Relaxed structures from a DFT study of a Si vacancy near the interface of HfO2/SiO2 on Si(001)

They can include metastable forms and reference structures, such as a clean host or a free molecule. Learned potentials proposed many of the starting structures, and made any amorphous part.

A periodic cell (H4Hf33O130Si121, charge -2), relaxed in r2SCAN:
288
Lattice="10.8885 0 0 0 10.8885 0 1.0762 -0.3654 37.9438" pbc="T T T"
O 2.882 2.668 0.121
O 8.35 8.044 0.182
Si 4.058 3.797 0.301
Si 9.484 9.211 0.28
Si 1.616 1.68 0.425
Si 2.028 7 0.382
Si 7.223 6.917 0.512
Si 4.131 9.33 0.452
Si 7.529 1.739 0.578
Si 9.2 3.516 0.626
Si 2.844 -0.008 1.638
Si 0.266 8.087 1.561
Si 5.693 2.713 1.669
Si 3.044 5.403 1.728
Si 8.497 10.845 1.729
Si 8.323 5.32 1.819
Si 5.658 8.132 1.774
Si 0.126 2.7 1.872
Si 4.295 1.313 3.007
Si 9.809 6.728 3.023
Si 1.553 9.465 3.031
Si 1.587 4.093 3.096
Si 7.06 9.507 3.082
Si 9.805 1.225 3.215
Si 6.948 4.025 3.189
Si 4.361 6.733 3.155
Si 5.653 -0.042 4.425
Si 2.955 2.673 4.411
Si 2.934 8.118 4.426
Si 8.429 8.094 4.405
Si 8.371 2.625 4.483
Si 0.24 5.422 4.474
Si 0.274 10.767 4.527
Si 5.664 5.389 4.562
Si 1.63 1.304 5.822
Si 7.012 1.273 5.844
Si 4.281 4.004 5.849
Si 9.757 4.021 5.812
Si 1.597 6.768 5.837
Si 7.081 6.753 5.835
Si 9.76 9.42 5.84
Si 4.312 9.467 5.81
Si 2.976 -0.047 7.201
Si 0.237 2.658 7.174
Si 5.669 2.655 7.192
Si 2.944 5.392 7.198
Si 8.413 5.373 7.21
Si 0.221 8.08 7.22
Si 5.691 8.101 7.181
Si 8.382 10.771 7.193
Si 9.736 1.289 8.521
Si 1.592 9.462 8.541
Si 4.343 1.304 8.578
Si 1.582 4.039 8.553
Si 7.033 4.004 8.566
Si 4.344 6.726 8.562
Si 9.75 6.732 8.607
Si 7.05 9.404 8.598
Si 5.736 -0.059 9.911
Si 11.076 -0.089 9.877
Si 8.37 2.609 9.921
Si 2.998 2.727 9.904
Si 11.11 5.37 9.945
Si 2.981 8.115 9.893
Si 5.691 5.352 9.958
Si 8.36 8.01 10.037
Si 1.623 1.285 11.117
Si 4.404 9.442 11.238
Si 9.719 3.987 11.269
Si 1.608 6.768 11.251
Si 9.704 9.484 11.318
Si 6.984 1.319 11.359
Si 4.391 3.995 11.371
Si 7.043 6.554 11.483
Si 3.054 0.041 12.458
Si 11.13 2.582 12.464
Si 3.019 5.482 12.613
Si 11.127 8.14 12.604
Si 8.324 -0.072 12.745
Si 5.692 8.075 12.692
Si 5.916 2.86 12.826
Si 8.36 5.03 12.925
Si 1.584 4.022 13.717
Si 1.62 9.648 13.756
Si 4.394 1.355 13.91
Si 9.758 6.755 13.906
Si 9.713 1.411 13.967
Si 4.21 6.918 14.111
Si 6.979 9.416 14.19
Si 8.729 3.367 14.957
Si 2.705 2.512 15.061
Si 11.07 5.253 15.081
Si 0.529 0.273 15.174
Si 3.227 8.81 15.222
Si 5.079 10.399 15.244
Si 5.782 5.54 15.33
Si 8.198 7.714 15.411
O 1.618 1.408 15.626
O 7.104 6.53 15.636
O 9.958 4.176 15.727
O 7.863 2.763 16.249
H 1.001 5.854 16.162
O 3.107 3.345 16.42
O 11.17 10.324 16.581
H 5.376 -0.095 16.656
O 2.446 8.675 16.712
O 5.068 5.581 16.853
O 8.804 8.047 16.937
Si 1.237 9.401 17.523
Si 7.748 2.867 17.862
Si 2.568 3.409 17.935
O 1.024 3.953 18.035
O 10.033 5.943 17.965
O 6.347 3.624 18.157
Si 5.202 4.771 18.206
Si 9.733 7.521 18.15
O 11.143 8.308 18.214
O 9.16 3.499 18.415
O 2.679 1.924 18.56
Si 10.457 4.493 18.556
O 7.509 1.484 18.699
O 3.715 4.291 18.7
O 1.913 10.278 18.721
O 5.812 5.724 19.383
Si 2.042 0.798 19.497
O 8.962 7.742 19.611
O 11.441 1.35 19.878
O 6.665 10.14 19.892
Si 7.506 0.65 20.085
O 10.668 4.728 20.149
O 9.088 0.355 20.394
Si 6.354 5.25 20.826
O 2.903 0.631 20.861
Si 10.359 1.101 21.017
O 7.81 4.608 21.072
Si 9.188 8.031 21.187
Hf 6.015 8.852 21.211
O 7.001 1.331 21.475
O 5.286 4.188 21.472
O 10.365 8.992 21.537
O 6.37 6.712 21.564
O 3.264 5.81 21.657
Hf 9.707 4.525 21.775
O 10.019 2.478 21.885
O 4.176 8.286 21.902
O 7.847 8.632 22.005
O 9.322 6.639 22.081
O 1.566 7.756 22.114
O 2.818 3.208 22.161
Si 3.878 4.411 22.19
O 10.993 0.326 22.304
Si 3.026 7.238 22.355
O 5.445 10.304 22.494
Hf 3.115 1.09 22.756
O 11.275 4.871 23.119
Hf 0.687 9.285 23.077
Hf 7.571 6.684 23.327
O 2.578 10.01 23.254
Hf 6.579 0.933 23.395
O 4.89 1.999 23.512
O 1.556 1.862 23.705
O 6.458 5.052 23.823
Hf 10.412 1.588 23.92
O 8.385 2.035 23.935
O 3.829 4.637 23.852
O 8.845 4.92 23.95
O 3.344 7.248 24.028
Hf 1.823 3.876 24.148
O 5.884 7.658 24.083
Hf 4.462 9.244 24.067
O 11.46 7.883 24.619
O 10.631 -0.236 24.707
Hf 10.419 6.088 24.701
O 8.728 7.514 24.777
O 6.221 10.229 24.811
O 3.705 0.391 25.02
Hf 7.49 3.651 24.995
Hf 5.031 5.97 24.983
O 10.978 3.12 25.237
O 1.368 5.534 25.439
O 6.566 1.732 25.474
Hf 4.527 2.242 25.653
O 2.696 3.055 25.877
O 5.576 4.059 25.941
Hf 2.151 7.371 25.976
O 3.713 8.826 25.98
O 6.699 6.315 26.326
O 3.745 6.076 26.497
O 8.6 9.816 26.491
O 9.788 6.046 26.588
Hf 6.81 -0.185 26.678
O 1.453 0.817 26.833
Hf 8.292 7.635 26.764
O 1.278 9.161 26.842
Hf 10.521 10.46 26.756
O 7.987 3.795 26.891
Hf 3.029 10.522 26.865
O 9.92 1.492 27.009
Hf 0.934 2.756 27.126
O 4.698 0.948 27.312
O 6.485 8.884 27.523
Hf 6.504 4.954 27.884
O 1.933 6.947 28.045
O 9.965 7.992 28.004
O 7.256 1.178 28.138
O 10.381 3.95 28.181
O 2.228 3.84 28.296
Hf 8.869 2.528 28.352
O 4.89 3.74 28.484
Hf 3.376 5.518 28.477
O 8.025 6.202 28.544
Hf 9.956 5.894 28.721
O 5.217 6.451 28.826
O 2.778 9.756 28.838
O 10.625 10.374 28.85
Hf 0.832 8.549 28.953
Hf 5.589 1.913 29.169
O 0.922 1.911 29.336
O 7.295 3.496 29.388
Hf 5.759 8.39 29.355
O 5.404 10.54 29.647
O 3.716 1.543 29.863
O 11.064 6.971 30.091
O 9.269 1.898 30.246
Hf 2.36 3.015 30.172
O 7.369 8.244 30.343
O 2.889 5.159 30.363
Hf 3.594 10.401 30.501
Hf 10.899 0.524 30.559
O 9.542 4.675 30.741
O 4.409 8.516 30.873
O 0.927 9.39 30.865
O 5.856 2.515 31.223
Hf 7.928 3.262 31.376
O 1.943 0.879 31.587
O 1.066 3.71 31.646
Si 7.711 8.43 31.912
O 3.521 3.416 32.039
Si 10.583 4.518 31.958
O 7.077 4.942 32.071
Hf 11.167 7.895 32.125
O 2.398 7.238 32.243
O 9.175 7.871 32.163
O 9.887 0.113 32.253
O 7.466 9.977 32.291
Hf 2.52 5.207 32.446
Si 4.836 2.619 32.498
O 7.821 1.728 32.613
O 11.24 5.84 32.604
O 6.515 7.609 32.74
O 3.202 9.857 32.686
Si 8.417 0.266 32.906
O 4.25 1.137 32.856
O 4.734 5.97 32.926
Hf 4.056 7.977 32.945
Si 2.738 0.495 32.979
O 9.782 3.602 33.069
Si 6.383 5.958 33.086
O 5.439 3.315 33.845
O 11.179 8.721 33.926
O 1.919 0.787 34.301
O 2.457 5.207 34.403
O 8.278 0.071 34.526
O 7.186 5.849 34.502
Si 9.995 3.439 34.734
O 3.421 7.625 34.8
O 11.52 2.884 35.075
O 8.798 2.504 35.246
O 9.255 7.458 35.236
O 3.494 2.526 35.319
O 9.638 4.911 35.281
Si 5.122 2.783 35.378
Si 2.455 6.454 35.436
Si 10.753 8.128 35.364
O 6.213 1.555 35.496
Si 1.963 1.946 35.453
Si 8.482 6.054 35.483
Si 7.827 1.233 35.559
O 11.829 6.968 35.696
O 5.452 3.769 36.63
O 10.814 9.188 36.619
O 1.879 1.238 36.904
O 2.877 5.877 36.892
O 8.174 0.76 37.049
O 7.863 5.969 36.978
H 10.747 3.568 37.231
H 5.863 9.54 37.187
O 4.133 7.831 37.889

A periodic cell (H4Hf33O130Si121, charge -2), relaxed in r2SCAN:
288
Lattice="10.8885 0 0 0 10.8885 0 1.0762 -0.3654 37.9438" pbc="T T T"
O 2.865 2.698 0.103
O 8.332 8.078 0.157
Si 4.043 3.823 0.288
Si 9.47 9.239 0.263
Si 1.604 1.706 0.416
Si 2.012 7.022 0.376
Si 4.112 9.355 0.433
Si 7.21 6.946 0.495
Si 7.516 1.767 0.57
Si 9.187 3.545 0.608
Si 0.25 8.118 1.547
Si 2.831 0.02 1.621
Si 8.486 -0.015 1.717
Si 5.679 2.745 1.658
Si 3.033 5.43 1.72
Si 8.315 5.355 1.796
Si 5.644 8.161 1.754
Si 0.112 2.732 1.855
Si 4.277 1.344 2.992
Si 9.792 6.762 3.007
Si 1.537 9.497 3.014
Si 1.569 4.124 3.083
Si 4.352 6.764 3.14
Si 7.043 9.538 3.063
Si 9.791 1.261 3.201
Si 6.938 4.068 3.167
Si 5.636 -0.01 4.405
Si 2.936 2.704 4.397
Si 8.413 8.131 4.39
Si 2.922 8.151 4.405
Si 8.356 2.668 4.461
Si 0.221 5.457 4.458
Si 0.261 10.803 4.51
Si 5.657 5.426 4.55
Si 1.611 1.337 5.813
Si 6.987 1.323 5.814
Si 4.267 4.04 5.827
Si 9.739 4.059 5.801
Si 1.58 6.805 5.81
Si 7.068 6.796 5.829
Si 4.295 9.501 5.792
Si 9.742 9.463 5.821
Si 8.364 -0.051 7.155
Si 2.959 -0.019 7.188
Si 0.224 2.699 7.162
Si 5.64 2.686 7.181
Si 2.929 5.429 7.165
Si 8.396 5.411 7.203
Si 0.212 8.122 7.192
Si 5.674 8.147 7.172
Si 9.711 1.339 8.504
Si 6.998 4.043 8.547
Si 1.591 4.071 8.532
Si 4.317 6.758 8.537
Si 1.577 9.493 8.532
Si 4.315 1.329 8.576
Si 9.756 6.773 8.579
Si 7.033 9.49 8.562
Si 11.056 -0.042 9.849
Si 5.709 -0.014 9.925
Si 2.975 2.747 9.911
Si 8.342 2.666 9.906
Si 5.645 5.386 9.941
Si 11.125 5.405 9.912
Si 2.968 8.139 9.886
Si 8.363 8.105 9.955
Si 1.549 1.34 11.131
Si 9.695 4.075 11.215
Si 4.369 9.473 11.25
Si 7.042 6.676 11.334
Si 1.617 6.782 11.257
Si 9.699 9.539 11.289
Si 6.975 1.364 11.365
Si 4.38 3.997 11.393
Si 2.978 0.05 12.446
Si 11.004 2.614 12.481
Si 11.129 8.187 12.561
Si 8.335 -0.014 12.738
Si 8.323 5.244 12.736
Si 2.982 5.445 12.655
Si 5.706 8.085 12.673
Si 5.875 2.821 12.883
Si 1.45 4.03 13.75
Si 9.708 6.853 13.824
Si 1.629 9.612 13.776
Si 4.308 1.332 13.905
Si 9.543 1.548 14.042
Si 4.41 6.707 14.11
Si 6.988 9.469 14.16
Si 2.608 2.503 15.044
Si 8.09 3.658 14.982
Si 10.799 5.233 15.037
Si 0.443 0.272 15.175
Si 3.294 8.68 15.212
Si 5.058 10.379 15.222
Si 6.245 5.408 15.354
Si 8.255 7.842 15.422
O 1.543 1.398 15.638
O 9.528 4.33 15.619
O 7.13 6.728 15.806
H 0.706 5.802 16.153
O 7.693 2.687 16.349
O 3.059 3.335 16.389
H 5.329 -0.122 16.642
O 11.171 10.273 16.576
O 5.342 5.171 16.733
O 2.478 8.635 16.693
O 8.934 8.146 16.925
Si 1.274 9.374 17.5
Si 7.75 2.772 17.943
Si 2.549 3.426 17.905
O 1.006 3.976 18.016
O 9.987 5.946 18.017
Si 5.273 4.632 18.219
Si 9.781 7.544 18.16
O 11.223 8.273 18.248
O 9.169 3.465 18.424
O 6.364 3.456 18.476
O 2.665 1.958 18.57
O 3.723 4.311 18.635
Si 10.438 4.489 18.565
O 7.63 1.349 18.728
O 1.967 10.282 18.669
O 5.825 5.709 19.329
Si 2.047 0.791 19.465
O 8.998 7.786 19.618
O 11.426 1.293 19.847
O 6.681 10.073 19.919
Si 7.543 0.566 20.125
O 10.681 4.697 20.161
O 9.107 0.257 20.506
O 2.901 0.62 20.836
Si 6.356 5.219 20.779
Si 10.392 1.052 21.03
O 7.812 4.588 21.074
Si 9.191 8.016 21.203
Hf 6.009 8.798 21.225
O 5.276 4.171 21.436
O 7.004 1.285 21.485
O 6.361 6.673 21.538
O 10.345 8.982 21.617
O 3.248 5.785 21.654
Hf 9.708 4.489 21.772
O 10.038 2.436 21.888
O 4.164 8.257 21.907
O 7.839 8.582 22.027
O 2.816 3.184 22.149
O 9.329 6.606 22.069
O 1.557 7.732 22.132
Si 3.876 4.387 22.171
O 11.092 0.318 22.307
Si 3.016 7.21 22.36
O 5.44 10.271 22.504
Hf 3.105 1.065 22.727
O 11.278 4.842 23.121
Hf 0.702 9.268 23.106
Hf 7.574 6.64 23.304
O 2.602 9.987 23.262
Hf 6.572 0.898 23.395
O 4.875 1.958 23.509
O 1.583 1.849 23.73
O 3.837 4.608 23.837
O 6.46 5.013 23.818
Hf 10.431 1.572 23.917
O 8.396 2 23.939
O 8.849 4.888 23.945
O 3.342 7.218 24.034
Hf 1.833 3.861 24.147
O 5.883 7.621 24.064
Hf 4.466 9.212 24.071
O 11.461 7.86 24.642
Hf 10.422 6.063 24.696
O 10.634 10.635 24.706
O 8.722 7.475 24.765
O 6.227 10.197 24.816
O 3.711 0.363 25.045
Hf 7.499 3.62 24.99
Hf 5.035 5.938 24.974
O 10.983 3.097 25.239
O 1.369 5.509 25.442
O 6.566 1.704 25.468
Hf 4.531 2.213 25.656
O 2.709 3.038 25.879
O 5.582 4.028 25.936
Hf 2.158 7.345 25.982
O 3.716 8.801 25.988
O 6.695 6.295 26.322
O 3.751 6.044 26.494
O 8.608 9.788 26.485
O 9.785 6.021 26.583
Hf 6.831 -0.206 26.676
O 1.457 0.796 26.832
Hf 8.297 7.604 26.752
O 1.285 9.144 26.847
Hf 10.528 10.441 26.758
O 7.99 3.773 26.887
Hf 3.031 10.498 26.872
O 9.922 1.469 27.011
Hf 0.939 2.737 27.127
O 4.69 0.938 27.32
O 6.478 8.876 27.519
Hf 6.507 4.934 27.878
O 1.943 6.929 28.048
O 9.972 7.968 27.997
O 7.255 1.161 28.136
O 10.385 3.932 28.177
O 2.231 3.82 28.297
Hf 8.873 2.511 28.352
O 4.896 3.716 28.474
Hf 3.381 5.496 28.478
O 8.026 6.185 28.536
Hf 9.957 5.875 28.721
O 5.221 6.432 28.826
O 2.783 9.739 28.846
O 10.623 10.354 28.848
Hf 0.834 8.53 28.954
Hf 5.591 1.896 29.175
O 0.92 1.891 29.331
O 7.297 3.479 29.385
Hf 5.757 8.374 29.353
O 5.406 10.531 29.651
O 3.717 1.532 29.867
O 11.067 6.953 30.087
O 9.271 1.885 30.245
Hf 2.354 2.998 30.176
O 7.37 8.235 30.335
O 2.892 5.139 30.362
Hf 3.598 10.391 30.506
Hf 10.897 0.507 30.56
O 9.54 4.668 30.727
O 4.41 8.505 30.87
O 0.92 9.376 30.863
O 5.85 2.509 31.22
Hf 7.926 3.253 31.375
O 1.939 0.868 31.585
O 1.057 3.699 31.642
Si 10.576 4.512 31.949
Si 7.708 8.418 31.906
O 3.51 3.4 32.042
O 7.07 4.935 32.058
Hf 11.164 7.883 32.124
O 2.395 7.226 32.236
O 9.171 7.855 32.156
O 9.882 0.103 32.252
O 7.464 9.963 32.29
Hf 2.515 5.197 32.447
Si 4.83 2.609 32.496
O 7.812 1.715 32.603
O 11.235 5.829 32.6
O 6.508 7.598 32.728
O 3.197 9.847 32.682
O 4.248 1.124 32.849
Si 8.411 0.256 32.905
O 4.727 5.958 32.921
Hf 4.052 7.966 32.942
Si 2.734 0.485 32.977
O 9.764 3.6 33.054
Si 6.377 5.947 33.077
O 5.435 3.312 33.835
O 11.176 8.724 33.914
O 1.914 0.782 34.297
O 2.447 5.208 34.402
O 8.265 0.07 34.525
O 7.182 5.843 34.489
Si 9.982 3.439 34.722
O 3.414 7.623 34.793
O 11.509 2.884 35.052
O 8.783 2.507 35.231
O 9.249 7.463 35.216
O 3.483 2.531 35.301
O 9.63 4.915 35.265
Si 1.953 1.95 35.442
Si 5.112 2.789 35.371
Si 2.444 6.456 35.434
Si 10.745 8.137 35.355
O 6.199 1.558 35.491
Si 8.476 6.059 35.471
Si 7.813 1.237 35.554
O 11.819 6.975 35.687
O 5.441 3.785 36.614
O 10.806 9.206 36.598
O 1.865 1.253 36.894
O 2.865 5.886 36.89
O 8.162 0.774 37.044
O 7.855 5.985 36.963
H 10.731 3.586 37.208
H 5.838 9.562 37.163
O 4.112 7.854 37.873

A periodic cell (H4Hf33O130Si121, charge -1, net moment 1 μB), relaxed in r2SCAN:
288
Lattice="10.8885 0 0 0 10.8885 0 1.0762 -0.3654 37.9438" pbc="T T T"
O 2.875 2.659 0.126
O 8.343 8.035 0.189
Si 4.049 3.789 0.296
Si 9.476 9.203 0.276
Si 1.606 1.673 0.417
Si 2.019 6.992 0.374
Si 4.123 9.324 0.449
Si 7.213 6.908 0.506
Si 7.52 1.732 0.571
Si 9.192 3.509 0.622
Si 2.833 -0.016 1.634
Si 0.257 8.078 1.557
Si 5.685 2.704 1.667
Si 3.033 5.395 1.723
Si 8.487 10.836 1.723
Si 8.313 5.312 1.816
Si 5.649 8.122 1.77
Si 0.115 2.691 1.867
Si 4.286 1.303 3.003
Si 9.801 6.718 3.018
Si 1.544 9.454 3.026
Si 1.577 4.083 3.09
Si 4.352 6.722 3.149
Si 7.051 9.497 3.076
Si 9.795 1.215 3.21
Si 6.94 4.016 3.186
Si 2.943 2.663 4.406
Si 2.925 8.105 4.421
Si 8.419 8.084 4.4
Si 5.644 10.833 4.419
Si 8.362 2.613 4.479
Si 0.231 5.41 4.47
Si 0.263 10.756 4.522
Si 5.653 5.379 4.56
Si 1.617 1.293 5.817
Si 7.002 1.258 5.84
Si 4.269 3.994 5.846
Si 9.748 4.009 5.808
Si 7.071 6.744 5.833
Si 1.587 6.755 5.831
Si 9.749 9.409 5.836
Si 4.304 9.454 5.804
Si 2.965 -0.062 7.191
Si 0.225 2.645 7.171
Si 5.659 2.641 7.186
Si 2.932 5.38 7.197
Si 8.403 5.361 7.205
Si 0.212 8.067 7.213
Si 5.681 8.09 7.182
Si 8.373 10.759 7.193
Si 9.726 1.277 8.521
Si 1.584 9.447 8.532
Si 4.333 1.287 8.568
Si 1.57 4.023 8.551
Si 7.025 3.989 8.557
Si 4.337 6.71 8.562
Si 9.744 6.717 8.601
Si 7.041 9.392 8.603
Si 5.724 -0.065 9.912
Si 8.357 2.6 9.92
Si 2.988 2.707 9.891
Si 11.096 5.355 9.945
Si 2.972 8.1 9.887
Si 11.069 10.782 9.869
Si 5.684 5.33 9.955
Si 8.358 7.992 10.037
Si 1.613 1.27 11.107
Si 1.598 6.755 11.246
Si 4.388 9.434 11.232
Si 9.703 3.975 11.274
Si 9.7 9.47 11.313
Si 6.974 1.313 11.36
Si 4.389 3.96 11.359
Si 7.041 6.531 11.479
Si 3.032 0.02 12.456
Si 11.123 2.565 12.457
Si 3.008 5.444 12.591
Si 11.125 8.13 12.603
Si 8.322 -0.079 12.737
Si 5.702 8.073 12.676
Si 5.876 2.807 12.837
Si 8.395 5.061 12.949
Si 1.578 4.001 13.713
Si 1.614 9.628 13.763
Si 4.364 1.318 13.916
Si 9.779 6.763 13.937
Si 9.716 1.39 13.963
Si 4.18 6.921 14.06
Si 6.982 9.414 14.182
Si 8.747 3.349 14.934
Si 2.689 2.493 15.069
Si 11.085 5.24 15.09
Si 0.522 0.253 15.186
Si 3.221 8.797 15.24
Si 5.081 10.379 15.254
Si 5.725 5.714 15.372
Si 8.215 7.745 15.423
O 1.603 1.394 15.638
O 9.972 4.153 15.711
O 7.097 6.566 15.672
O 7.828 2.806 16.211
H 1.023 5.829 16.171
O 3.094 3.341 16.416
O 11.161 10.301 16.585
H 5.374 -0.116 16.665
O 2.445 8.668 16.723
O 5.022 5.595 16.855
O 8.809 8.074 16.942
Si 1.233 9.392 17.54
Si 7.725 2.876 17.835
Si 2.545 3.406 17.933
O 10.012 5.943 17.937
O 1.003 3.952 18.022
O 6.316 3.63 18.107
Si 5.177 4.77 18.214
Si 9.729 7.521 18.158
O 11.148 8.291 18.223
O 9.138 3.505 18.383
Si 10.435 4.497 18.545
O 2.666 1.923 18.554
O 7.481 1.496 18.674
O 3.69 4.299 18.691
O 1.908 10.28 18.721
O 5.806 5.723 19.37
Si 2.031 0.801 19.501
O 8.951 7.741 19.607
O 11.43 1.352 19.872
O 6.647 10.154 19.88
Si 7.485 0.668 20.071
O 10.643 4.736 20.133
O 9.069 0.38 20.371
Si 6.346 5.264 20.824
O 2.895 0.636 20.858
Si 10.341 1.113 21.011
O 7.801 4.617 21.057
Si 9.178 8.043 21.183
Hf 6.005 8.872 21.212
O 6.98 1.347 21.461
O 5.275 4.201 21.46
O 6.365 6.73 21.547
O 10.361 9.003 21.516
O 3.256 5.823 21.641
Hf 9.696 4.536 21.774
O 10.008 2.492 21.875
O 4.167 8.299 21.89
O 7.84 8.651 21.998
O 9.311 6.652 22.075
O 1.558 7.767 22.102
O 2.812 3.217 22.152
Si 3.867 4.425 22.181
O 10.968 0.333 22.297
Si 3.017 7.25 22.343
O 5.421 10.328 22.49
Hf 3.107 1.098 22.753
O 11.269 4.882 23.108
Hf 0.676 9.293 23.068
O 2.565 10.019 23.248
Hf 7.563 6.699 23.322
Hf 6.564 0.949 23.389
O 4.874 2.013 23.516
O 1.546 1.87 23.69
O 3.817 4.656 23.839
O 6.452 5.065 23.808
Hf 10.402 1.595 23.917
O 8.374 2.043 23.923
O 8.838 4.928 23.936
O 3.336 7.261 24.018
Hf 1.814 3.886 24.139
O 5.875 7.672 24.073
Hf 4.451 9.253 24.062
O 11.452 7.889 24.609
O 10.623 -0.229 24.7
Hf 10.411 6.095 24.696
O 8.721 7.52 24.772
O 6.217 10.242 24.799
O 3.697 0.399 25.014
Hf 7.484 3.663 24.987
Hf 5.024 5.978 24.972
O 10.973 3.128 25.228
O 1.361 5.541 25.43
O 6.561 1.74 25.467
Hf 4.528 2.247 25.665
O 2.696 3.056 25.858
O 5.568 4.064 25.919
Hf 2.145 7.377 25.967
O 3.706 8.836 25.973
O 6.693 6.316 26.315
O 3.739 6.082 26.485
O 8.596 9.816 26.484
O 9.779 6.048 26.581
Hf 6.815 -0.183 26.671
O 1.446 0.822 26.82
Hf 8.287 7.634 26.762
O 1.271 9.165 26.834
Hf 10.517 10.466 26.75
O 7.979 3.798 26.883
Hf 3.017 10.524 26.864
O 9.912 1.496 26.998
Hf 0.926 2.761 27.12
O 4.682 0.945 27.305
O 6.471 8.893 27.512
Hf 6.498 4.957 27.879
O 1.929 6.952 28.036
O 9.957 7.99 28.002
O 7.246 1.181 28.128
O 10.374 3.953 28.173
Hf 8.862 2.531 28.348
O 2.227 3.839 28.283
O 4.892 3.721 28.454
Hf 3.365 5.522 28.467
O 8.017 6.206 28.537
Hf 9.948 5.894 28.722
O 5.209 6.447 28.816
O 2.773 9.762 28.831
O 10.62 10.376 28.84
Hf 0.824 8.55 28.948
Hf 5.587 1.912 29.176
O 0.915 1.913 29.324
O 7.29 3.499 29.384
Hf 5.75 8.391 29.35
O 5.397 10.543 29.643
O 3.711 1.546 29.859
O 11.062 6.97 30.084
O 9.264 1.899 30.238
Hf 2.352 3.016 30.165
O 7.36 8.244 30.335
O 2.887 5.156 30.351
Hf 3.588 10.403 30.498
Hf 10.893 0.525 30.553
O 9.536 4.678 30.733
O 4.401 8.517 30.864
O 0.919 9.391 30.857
O 5.85 2.516 31.219
Hf 7.925 3.265 31.374
O 1.935 0.881 31.58
O 1.06 3.714 31.637
Si 7.703 8.43 31.904
O 3.514 3.417 32.032
Si 10.577 4.522 31.951
O 7.069 4.942 32.067
Hf 11.16 7.897 32.121
O 9.881 0.111 32.244
O 2.392 7.239 32.236
O 9.168 7.871 32.154
O 7.459 9.977 32.282
Hf 2.516 5.21 32.44
Si 4.828 2.619 32.495
O 7.816 1.728 32.607
O 11.234 5.843 32.599
O 6.507 7.609 32.733
O 3.192 9.858 32.678
O 4.241 1.137 32.849
Si 8.411 0.265 32.899
O 4.725 5.971 32.919
Hf 4.048 7.978 32.941
Si 2.729 0.495 32.973
O 9.775 3.604 33.06
Si 6.375 5.959 33.08
O 5.429 3.315 33.841
O 11.171 8.719 33.924
O 1.91 0.786 34.296
O 2.447 5.205 34.396
O 8.272 0.069 34.519
O 7.176 5.849 34.498
Si 9.987 3.437 34.726
O 3.413 7.622 34.795
O 11.512 2.883 35.072
O 8.792 2.502 35.241
O 9.246 7.456 35.236
O 3.486 2.523 35.319
O 9.629 4.909 35.276
Si 1.954 1.945 35.447
Si 5.114 2.779 35.372
Si 2.446 6.451 35.429
Si 10.745 8.124 35.36
O 6.205 1.552 35.491
Si 8.473 6.051 35.477
Si 7.82 1.231 35.55
O 11.821 6.965 35.696
O 5.444 3.762 36.63
O 10.805 9.182 36.618
O 1.869 1.235 36.9
O 2.87 5.871 36.886
O 8.165 0.757 37.042
O 7.855 5.962 36.974
H 10.741 3.564 37.229
H 5.857 9.536 37.187
O 4.124 7.825 37.89
